{"compound": "amorphous In-Zn-O with In:Zn = 1:5", "system": "Zn atom (bonded to 4 O; 2.63 Å from the defect) at an O vacancy with one H 3.5 Å away (charge -1; as H on metal; the missing O was bonded to 1 In and 3 Zn; the metals nearest to the vacant site are In at 1.6 Å, Zn at 1.9 Å, Zn at 2.6 Å, Zn at 2.6 Å and Zn at 3.0 Å)", "method": "LAK on r²SCAN geometries", "remark": "such values missed their lab check; a learned potential made the glass; metals trap two of the electrons, and in HSE06 such forms are almost never as stable as charge +1; includes a lasting rearrangement of the glass", "⁶⁷Zn quadrupole coupling constant (C_Q) [MHz]": 23.9}
{"compound": "amorphous Ga-Zn-O with Ga:Zn = 1:2", "system": "Zn atom (bonded to 4 O; 3.96 Å from the defect) at an O vacancy with one H 4.0 Å away (charge -1; as H on metal; the missing O was bonded to 1 Ga and 2 Zn; the metals nearest to the vacant site are Zn at 1.4 Å, Zn at 1.7 Å, Ga at 2.1 Å, Ga at 3.1 Å and Zn at 3.2 Å)", "method": "LAK on r²SCAN geometries", "remark": "such values missed their lab check; a learned potential made the glass; metals trap two of the electrons, and in HSE06 such forms are almost never as stable as charge +1", "⁶⁷Zn quadrupole coupling constant (C_Q) [MHz]": 25.2}
{"compound": "amorphous Ga-Zn-O with Ga:Zn = 2:1", "system": "Zn atom (bonded to 4 O; 2.88 Å from the defect) at an O vacancy (charge +2; the missing O was bonded to 2 Ga and 1 Zn; nearest metals Ga at 2.0 Å, Ga at 2.4 Å, Zn at 2.9 Å, Ga at 3.0 Å and Zn at 3.7 Å)", "method": "LAK on r²SCAN geometries", "remark": "such values missed their lab check; a learned potential made the glass; includes a lasting rearrangement of the glass", "⁶⁷Zn quadrupole coupling constant (C_Q) [MHz]": -16.8}
{"compound": "amorphous In-Zn-O with In:Zn = 1:3", "system": "Zn atom (bonded to 4 O; 3.10 Å from the defect) at interstitial H (charge -1; as H on metal; nearest metals Zn at 1.6 Å, In at 1.9 Å, Zn at 2.7 Å, Zn at 3.0 Å and Zn at 3.1 Å)", "method": "LAK on r²SCAN geometries", "remark": "such values missed their lab check; a learned potential made the glass; usually not the lowest form at this charge; the sign means little, as η is near 1", "⁶⁷Zn quadrupole coupling constant (C_Q) [MHz]": -11.8}
{"compound": "amorphous Ga-Zn-O with Ga:Zn = 1:5", "system": "Zn atom (bonded to 5 O at 1.96 to 2.37 Å), defect-free, melt-quenched sample 3", "method": "DFT-r2SCAN", "remark": "such values missed their lab check; a learned potential made the glass", "⁶⁷Zn quadrupole coupling constant (C_Q) [MHz]": -10.4, "EFG asymmetry parameter η": 0.46}
{"compound": "amorphous In-Ga-Zn oxide (In:Ga:Zn = 2:1:3)", "system": "Zn atom (with a share of the trapped electrons; neighbours O at 1.95, 2.04 and 2.11 Å; nearest metal In at 2.71 Å; 4.38 Å from the defect) at an O vacancy holding one H (charge -1; as H on metal; the missing O was bonded to 2 In and 1 Ga; nearest metals Ga at 2.0 Å, In at 2.4 Å, In at 2.4 Å, Zn at 3.1 Å and Ga at 3.1 Å)", "method": "HSE06 on r²SCAN geometries", "remark": "such values missed their lab check; a learned potential made the glass; it may ionize in a larger cell; metals trap two of the electrons, and in HSE06 such forms are almost never as stable as charge +1; includes a lasting rearrangement of the glass; the sign means little, as η is near 1", "⁶⁷Zn quadrupole coupling constant (C_Q) [MHz]": 15.6, "EFG asymmetry parameter η": 1}
{"compound": "amorphous In-Ga-Zn-O (In:Ga:Zn = 1:2:1)", "system": "Zn atom (bonded to 3 O; to 4 O without the defect; 1.81 Å from the defect) at an O vacancy (charge 0; the missing O was bonded to 2 Ga and 2 Zn; nearest metals Ga at 1.3 Å, Zn at 1.8 Å, Zn at 2.0 Å, Ga at 2.4 Å and Ga at 3.2 Å)", "method": "LAK on r²SCAN geometries", "remark": "such values missed their lab check; a learned potential made the glass; includes a lasting rearrangement of the glass", "⁶⁷Zn quadrupole coupling constant (C_Q) [MHz]": 30.2}
{"compound": "amorphous In-Ga-Zn-O (In:Ga:Zn = 2:1:2)", "system": "Zn atom (bonded to 4 O; to 5 O without the defect; 3.62 Å from the defect) at an O vacancy (charge +2; the missing O was bonded to 2 In and 1 Zn; nearest metals In at 1.7 Å, In at 2.4 Å, Zn at 2.8 Å, Ga at 3.1 Å and Zn at 3.5 Å)", "method": "DFT-r2SCAN", "remark": "such values missed their lab check; a learned potential made the glass", "⁶⁷Zn quadrupole coupling constant (C_Q) [MHz]": -21.3, "EFG asymmetry parameter η": 0.87}
{"compound": "amorphous In-Ga-Zn-O (In:Ga:Zn = 3:1:2)", "system": "Zn atom (bonded to 3 O; to 4 O without the defect; 1.80 Å from the defect) at an O vacancy (charge 0; the missing O was bonded to 1 In and 2 Zn; nearest metals Zn at 1.7 Å, Zn at 1.8 Å, In at 1.8 Å, In at 3.2 Å and Ga at 3.5 Å)", "method": "DFT-r2SCAN", "remark": "such values missed their lab check; a learned potential made the glass", "⁶⁷Zn quadrupole coupling constant (C_Q) [MHz]": -10.5, "EFG asymmetry parameter η": 0.12}
{"compound": "amorphous In-Zn-O with In:Zn = 1:2", "system": "Zn atom (bonded to 4 O; 3.60 Å from the defect) at an O vacancy (charge +2; the missing O was bonded to 2 In and 2 Zn; nearest metals Zn at 2.2 Å, In at 2.5 Å, Zn at 2.6 Å, In at 2.6 Å and Zn at 3.3 Å)", "method": "DFT-r2SCAN", "remark": "such values missed their lab check; a learned potential made the glass", "⁶⁷Zn quadrupole coupling constant (C_Q) [MHz]": 25.6, "EFG asymmetry parameter η": 0.32}
{"compound": "amorphous In-Zn-O with In:Zn = 1:1", "system": "Zn atom (bonded to 3 O; to 4 O without the defect; 1.97 Å from the defect) at an O vacancy with one H 2.3 Å away (charge -1; as H on metal; the missing O was bonded to 1 In and 3 Zn; the metals nearest to the vacant site are In at 1.9 Å, Zn at 2.0 Å, Zn at 2.2 Å, Zn at 2.2 Å and In at 3.0 Å)", "method": "DFT-r2SCAN", "remark": "such values missed their lab check; a learned potential made the glass; it may ionize in a larger cell; metals trap two of the electrons, and in HSE06 such forms are almost never as stable as charge +1", "⁶⁷Zn quadrupole coupling constant (C_Q) [MHz]": -13.2, "EFG asymmetry parameter η": 0.82}
{"compound": "amorphous Ga-Zn-O with Ga:Zn = 5:1", "system": "Zn atom (bonded to 4 O; to 5 O without the defect; 2.26 Å from the defect) at an O vacancy (charge 0; the missing O was bonded to 2 Ga and 1 Zn; nearest metals Ga at 1.6 Å, Ga at 1.6 Å, Zn at 2.3 Å, Ga at 2.9 Å and Ga at 3.2 Å)", "method": "DFT-r2SCAN", "remark": "such values missed their lab check; a learned potential made the glass", "⁶⁷Zn quadrupole coupling constant (C_Q) [MHz]": -14.1, "EFG asymmetry parameter η": 0.68}
{"compound": "amorphous In-Ga-Zn-O (In:Ga:Zn = 1:1:2)", "system": "Zn atom (bonded to 4 O; 3.76 Å from the defect) at an O vacancy with one H 2.1 Å away (charge -1; as H on metal; the missing O was bonded to 2 Ga and 1 Zn; the metals nearest to the vacant site are Ga at 1.4 Å, Ga at 1.4 Å, Zn at 2.1 Å, In at 3.1 Å and Zn at 3.1 Å)", "method": "DFT-r2SCAN", "remark": "such values missed their lab check; a learned potential made the glass; metals trap two of the electrons, and in HSE06 such forms are almost never as stable as charge +1", "⁶⁷Zn quadrupole coupling constant (C_Q) [MHz]": -10.7, "EFG asymmetry parameter η": 0.35}
{"compound": "amorphous Ga-Zn-O with Ga:Zn = 1:1", "system": "Zn atom (bonded to 5 O; 3.14 Å from the defect) at interstitial H (charge +1; as a hydroxyl; nearest metals Ga at 2.3 Å, Zn at 2.4 Å, Zn at 2.5 Å, Ga at 2.7 Å and Ga at 2.8 Å)", "method": "LAK on r²SCAN geometries", "remark": "such values missed their lab check; a learned potential made the glass", "⁶⁷Zn quadrupole coupling constant (C_Q) [MHz]": 19.4}
{"compound": "amorphous In-Ga-Zn-O (In:Ga:Zn = 1:3:6)", "system": "Zn atom (bonded to 4 O at 1.92 to 2.11 Å) (the lower in coupling of 2 such), defect-free, melt-quenched sample 7", "method": "HSE06 on r²SCAN geometries", "remark": "such values missed their lab check; a learned potential made the glass", "⁶⁷Zn quadrupole coupling constant (C_Q) [MHz]": 28.4}
{"compound": "amorphous In-Ga-Zn-O (In:Ga:Zn = 3:2:1)", "system": "Zn atom (bonded to 4 O at 1.93 to 2.20 Å), defect-free, melt-quenched sample 5", "method": "DFT-r2SCAN", "remark": "such values missed their lab check; a learned potential made the glass", "⁶⁷Zn quadrupole coupling constant (C_Q) [MHz]": -26.3, "EFG asymmetry parameter η": 0.67}